Computed values

r²SCAN ΔSCF on HSE06 geometries predicts that an N atom (bonded to 1 Si at 1.78 Å, 1 Al at 1.99 Å and 2 Ga at 2.01 to 2.02 Å; bonded to the added Si; 1.3 Å into the Al0.25Ga0.75N from the interface at the metal face (0001) of Al0.25Ga0.75N) at a Ga dangling bond (backed by three N) with Si in place of the Ga (charge +1; spin moment 1 μB; 0.8 Å into the Al0.25Ga0.75N from the interface at the metal face (0001) of Al0.25Ga0.75N) in a stack of SiO2 on the polar faces of Al0.25Ga0.75N (remark: atoms' shifts narrowly missed their lab check; one small model of the interface; the mean of any spin-split line) has a N 1s core-level shift (CLS) referenced to the same atom in the defect-free cell of 1.14 eV.

r²SCAN ΔSCF on r²SCAN+rVV10 geometries predicts that an N atom (in C2H6N; bonded to 2 C, and to Ge of the surface) of the adsorbed product of the step Ta(NMe2)5 → Ta(NMe2)4* + NMe2* on bare Ge(100), with buckled dimers (p(2×2)) (coverage 0.78 per nm²) (remark: not checked against measurements; the product may have lower forms) has a N 1s binding energy shift with respect to N bonded to 2 C and Ta in gaseous pentakis(dimethylamido)tantalum, average of 5 such atoms of -0.04 eV, a ground-state (initial-state) contribution to the N 1s binding-energy shift relative to N bonded to 2 C and Ta in gaseous Ta(NMe2)5, averaged over 5 such atoms of 1.54 eV and a screening part of the nitrogen 1s chemical shift, ref. N bound to 2 C and Ta in gaseous PDMAT, averaged over 5 such atoms of -1.58 eV.

HSE06 ΔSCF on r²SCAN geometries gives a scandium–indium defect pair (Sc(Ga)–In(Ga)) in GaN (charge 0, atom: N with 2 Ga at 1.92 Å, 1 Sc at 2.05 Å and 1 In at 2.10 Å, 2.1 Å from the defect) (remark: such values missed their lab check) a N 1s BE shift vs. pristine crystal of -0.47 eV.

HSE06 ΔSCF on r²SCAN+rVV10 geometries predicts that an N atom (in C6H19N3OTa; bonded to 2 C and Ta; N-C 1.46 Å, N-Ta 1.98 Å; one of 2 alike) of the adsorbed product of the step O-Ta(NMe2)4* + H2O → O-Ta(NMe2)3(OH)* + HNMe2 (earlier: Ta(NMe2)5 binds at O-H and loses NMe2 as HNMe2) on (101) face of alpha-cristobalite SiO2 carrying 4.9 hydroxyls per square nanometre as single silanols (at a coverage of 0.61/nm²) (remark: not checked against measurements; the product may have lower forms) has a N 1s binding energy shift with respect to N bonded to 2 C and Ta in gaseous pentakis(dimethylamido)tantalum, average of 5 such atoms of 1.15 eV.

PBEsol ΔSCF on r²SCAN geometries predicts that an oxygen–beryllium defect pair (O(N)–Be(B)) in zinc-blende BN (charge 0, atom: N with 3 B at 1.52 to 1.54 Å and 1 Be at 1.63 Å, 1.6 Å from the defect) (remark: such values missed their lab check) has a N 1s BE shift vs. pristine crystal of -0.91 eV.

PBEsol ΔSCF on r²SCAN+rVV10 geometries predicts that an N atom (bonded to 2 C and Zr, and to Ir of the surface; one of 3 alike) of intact adsorbed ZrCp(NMe2)3 on adsorbate-free Ir (111) facet (at a coverage of 0.98/nm²) (remark: not checked against measurements; at best metastable, as a reacted form is lower) has a core-level N 1s binding-energy shift (relative to N bonded to 2 C and Zr in gaseous ZrCp(NMe2)3, a mean over 3 such atoms, after adding the adsorbate-free surface's work function) of 1.63 eV.

r²SCAN ΔSCF on r²SCAN+rVV10 geometries gives an N atom (in C4H13N2OSn; bonded to 2 C and Sn; accepting an H bond from O) of the adsorbed product of the step O-Sn(NMe2)3* + H2O → O-Sn(NMe2)2(OH)* + HNMe2 (earlier: Sn(NMe2)4 binds at O-H and loses NMe2 as HNMe2) on hydroxylated bixbyite In2O3(111), with 3.4 bridging OH per nm² (coverage 0.56 per nm²) (remark: not checked against measurements; the product may have lower forms) a N 1s CLS w.r.t. N coordinated to 2 C and 1 Sn in a free Sn(NMe2)4 molecule of -0.70 eV, a ΔBE_initial(N 1s) vs. N bonded to 2 C and Sn in Sn(NMe2)4(g) of 0.28 eV and a final-state effect in the N 1s core-level binding energy shift with respect to N coordinated to 2 C and Sn in gas-phase TDMASn of -0.98 eV.

r²SCAN ΔSCF on r²SCAN+rVV10 geometries gives an N atom (in a molecule with no bond to the surface; bonded to 2 C; accepting an H bond from O) of intact adsorbed imidazole on Si(100)-(2×1), with one OH and one H on each dimer, and every OH on the same side of the row (coverage 0.85 per nm²) (remark: not checked against measurements; the surface is metastable, as it has a lower form) a core-level N 1s binding-energy shift (relative to N bonded to 2 C in gaseous imidazole) of -0.13 eV, an initial-state part of the N 1s shift (relative to N bonded to 2 C in gaseous imidazole) of 1.38 eV and a final-state (screening) part of the N 1s shift (relative to N bonded to 2 C in gaseous imidazole) of -1.51 eV.

PBEsol ΔSCF on r²SCAN+rVV10 geometries gives an N atom (bonded to 2 C and Zr; one of 3 alike) of intact adsorbed Zr(NEtMe)4 on OH-terminated amorphous Al2O3 (7.2 OH nm⁻²) (at a coverage of 0.45/nm²) (remark: not checked against measurements; one small patch, and a learned potential made the glass; the surface is metastable, as it has a lower form; at best metastable, as a reacted form is lower; a bond of the surface opens) a N 1s core-electron binding energy shift ΔCEBE relative to N with 2 C and Zr as bonded neighbours in Zr(NEtMe)4 vapour of 0.27 eV.

PBEsol ΔSCF on r²SCAN+rVV10 geometries predicts that an N atom (in C6H18N3Ti; bonded to 2 C and Ti) of the adsorbed product of the step Ti(NMe2)4 → Ti(NMe2)3* + NMe2* on adsorbate-free Ta (110) facet (at a coverage of 0.81/nm²) (remark: not checked against measurements; the product may have lower forms) has a N 1s binding energy shift with respect to N bound to 2 C and one Ti in gas-phase TDMAT (work function of the adsorbate-free surface added) of 0.06 eV.

r²SCAN ΔSCF on HSE06 geometries predicts that an N atom (bonded to 1 H at 1.03 Å, 2 Si at 1.84 to 2.10 Å and 1 Ga at 2.03 Å; 3.4 Å from the defect's centre; 1.3 Å into the amorphous Si3N4 from the interface at the metal face (0001) of Al0.25Ga0.75N) at a Ga dangling bond (backed by three N) (charge -1; 0.5 Å into the Al0.25Ga0.75N from the interface at the metal face (0001) of Al0.25Ga0.75N) in a stack of Si3N4/Al0.25Ga0.75N stack with interfaces on the polar Al0.25Ga0.75N faces (remark: atoms' shifts narrowly missed their lab check; one small model of the interface; the defect has rebonded away from its first site; includes this model's interface dipole) has a N 1s core-level shift relative to the mean binding energy inside defect-free Al0.25Ga0.75N of 0.59 eV.

HSE06 ΔSCF on r²SCAN+rVV10 geometries gives an N atom (in C6H18N3Sn; bonded to 2 C and Sn, and to Zn of the surface; one of 2 alike) of the adsorbed product of the step Sn(NMe2)4 → Sn(NMe2)3* + NMe2* on bare (10-10) facet of hexagonal wurtzite ZnO (at a coverage of 0.75/nm²) (remark: not checked against measurements; the product may have lower forms) a N 1s CLS w.r.t. N coordinated to 2 C and 1 Sn in a free Sn(NMe2)4 molecule of 0.73 eV.

HSE06 ΔSCF on r²SCAN+rVV10 geometries predicts that an N atom (bonded to 2 H and C, and to Ti of the surface) of intact adsorbed aniline on pristine (101) facet of anatase TiO2 (at a coverage of 0.86/nm²) (remark: not checked against measurements) has a N 1s BE shift (ref. N bonded to 2 H and C in PhNH2 gas) of 0.51 eV.

PBEsol ΔSCF on r²SCAN+rVV10 geometries gives an N atom (in C12H33HfN4; bonded to H, 2 C and Hf) of reacted Hf(NEtMe)4 (turned into C12H33HfN4 (with H from the slab, on O)) on OH-terminated amorphous HfO2 (6.7 OH nm⁻²) (at a coverage of 0.42/nm²) (remark: not checked against measurements; one small patch, and a learned potential made the glass; other products may be lower) a nitrogen 1s core-level shift (CLS) from the N site with 2 C and one Hf as nearest neighbours in an isolated Hf(NEtMe)4 molecule of 1.08 eV.

RPBE ΔSCF on r²SCAN+rVV10 geometries gives an N atom (in C10H24N3W; bonded to 2 C and W) of reacted W(NtBu)2(NMe2)2 (split into C10H24N3W (on Mo) and C2H6N (on Mo)) on adsorbate-free Mo (110) facet (at a coverage of 0.65/nm²) (remark: not checked against measurements; other products may be lower) a core-level N 1s binding-energy shift (relative to N bonded to 2 C and W in gaseous W(NtBu)2(NMe2)2, after adding the adsorbate-free surface's work function) of -0.33 eV.

PBEsol ΔSCF on r²SCAN+rVV10 geometries gives an N atom (in NH4, which has no bond to the surface; bonded to 4 H; donating 3 H bonds to O) of reacted NH3 (turned into NH4 (with H from the slab, with no bond to the surface)) on OH-terminated AlN(0001) with H2O replacing OH on one in four of the top Al atoms (at a coverage of 1.00/nm²) (remark: not checked against measurements; the slab has an unscreened polarization field; the surface is metastable, as it has a lower form; other products may be lower) a ΔBE(N 1s) vs. gas-phase NH3 (reference N bonded to 3 H) of 0.33 eV.

HSE06 ΔSCF predicts that an N atom (bonded to 4 Ga at 1.94 to 1.99 Å; 3.1 Å from the defect's centre; 6.0 Å into the GaN from the interface at the N face (000-1) of GaN) at an N vacancy (charge 0; spin moment 1 μB; 6.0 Å into the GaN from the interface at the N face (000-1) of GaN) in a stack of Si3N4/GaN stack with interfaces on the polar GaN faces (remark: atoms' shifts narrowly missed their lab check; one small model of the interface; the mean of any spin-split line) has a N 1s core-level shift (CLS) referenced to the same atom in the defect-free cell of 0.00 eV.

PBEsol ΔSCF on r²SCAN+rVV10 geometries gives an N atom (in C16H40N4Ta, which has no bond to the surface; bonded to 2 C and Ta; one of 2 alike) of reacted Ta(NtBu)(NEt2)3 (turned into C16H40N4Ta (with H from the slab, with no bond to the surface)) on H/Ru(0001) (1 ML, fcc hollow) (at a coverage of 0.63/nm²) (remark: not checked against measurements; other products may be lower; the hole is probably overscreened in this small cell; a charge-transfer final state, so the main line may lie higher) a core-level N 1s binding-energy shift (relative to N bonded to 2 C and Ta in gaseous Ta(NtBu)(NEt2)3, after adding the adsorbate-free surface's work function) of 0.92 eV.

r²SCAN ΔSCF on r²SCAN+rVV10 geometries predicts that an N atom (bonded to H and 2 C, and to Si of the surface; donating an H bond to N) of intact adsorbed HNMe2 on amorphous Si3N4 surface bearing 4.3 F nm⁻² and 4.3 NH nm⁻² (at a coverage of 0.86/nm²) (remark: not checked against measurements; one small patch, and a learned potential made the glass; the surface is metastable, as it has a lower form) has a N 1s binding energy shift referenced to N bonded to H and 2 C in gaseous HNMe2 of 0.79 eV, an initial-state part of the N 1s shift (relative to N bonded to H and 2 C in gaseous HNMe2) of 2.55 eV and a final-state (screening) part of the N 1s shift (relative to N bonded to H and 2 C in gaseous HNMe2) of -1.76 eV.

PBEsol ΔSCF on r²SCAN geometries gives an N atom (bonded to 6 Ti at 2.04 to 2.26 Å; 2.0 Å from the defect's centre; 4.3 Å into the electrode from the electrode's other outer plane) at interstitial H (3.3 Å into the electrode from the electrode's outer plane) in a stack of TiN(001)/monoclinic ZrO2(010)/TiN(001) capacitor with excess oxygen (5.5 atoms/nm²) (remark: atoms' shifts narrowly missed their lab check; one small model of the interface; a lower structure may be missing) a N 1s core-level shift (CLS) referenced to the same atom in the defect-free cell of -0.15 eV, a ΔE_B^initial(N 1s) vs. the same atom without the defect of -0.06 eV and a final-state term of ΔE_B(N 1s) relative to the same atom in the defect-free model of -0.09 eV.

r²SCAN ΔSCF on r²SCAN+rVV10 geometries predicts that an N atom (in C6H16HfN2; bonded to 2 C and Hf, and to Ga of the surface) of the adsorbed product of the step O-H* + O-Hf(NEtMe)3* → (O)2Hf(NEtMe)2* + HNEtMe (earlier: Hf(NEtMe)4 binds at O-H and loses NEtMe as HNEtMe) on OH-terminated amorphous InGaZnO4 (6.9 OH nm⁻²) (at a coverage of 0.86/nm²) (remark: not checked against measurements; one small patch, and a learned potential made the glass; the surface is metastable, as it has a lower form; the product may have lower forms) has a nitrogen 1s core-level shift (CLS) from the N site with 2 C and one Hf as nearest neighbours in an isolated Hf(NEtMe)4 molecule of 1.05 eV, an initial-state contribution to the N 1s core-level shift relative to N bonded to 2 C and Hf in gas-phase Hf(NEtMe)4 of 2.03 eV and a final-state component of ΔBE(N 1s) vs. N bound to 2 C and Hf in Hf(NEtMe)4(g) of -0.98 eV.

r²SCAN ΔSCF on r²SCAN+rVV10 geometries predicts that an N atom (bonded to 2 C and Zr, and to Ti of the surface; N-C 1.46 to 1.47 Å, N-Zr 2.33 Å, N-surface Ti 2.26 Å; one of 2 alike) of intact adsorbed ZrCp(NMe2)3 on bare, unpassivated (100) TiN (at a coverage of 0.86/nm²) (remark: not checked against measurements; the hole is probably overscreened in this small cell) has a core-level N 1s binding-energy shift (relative to N bonded to 2 C and Zr in gaseous ZrCp(NMe2)3, a mean over 3 such atoms, after adding the adsorbate-free surface's work function) of -1.06 eV and a final-state (screening) part of the N 1s shift (relative to N bonded to 2 C and Zr in gaseous ZrCp(NMe2)3, a mean over 3 such atoms, after adding the adsorbate-free surface's work function) of -1.89 eV.

all-electron r²SCAN ΔSCF on r²SCAN+rVV10 geometries gives an N atom (bonded to 2 H and C) of gaseous methylamine (MeNH2) (free gas-phase molecule) a ΔBE(N 1s) vs. gas-phase NH3 (reference N bonded to 3 H) of -0.42 eV.

HSE06 ΔSCF gives an N atom (bonded to 1 H at 1.01 Å and 3 Ga at 1.95 to 1.96 Å; bonded to the added H; 6.4 Å into the GaN from the interface at the N face (000-1) of GaN) at interstitial H (charge +1; 5.4 Å into the GaN from the interface at the N face (000-1) of GaN) in a stack of Al2SiO5 on GaN(0001) (remark: atoms' shifts narrowly missed their lab check; one small model of the interface) a N 1s core-level shift relative to the mean binding energy inside defect-free GaN of 1.32 eV.